Simulation summary

At the HSE06 hybrid DFT level, BaTiRuO₆ (P312, trigonal) shows a calculated band gap of 1.60 eV.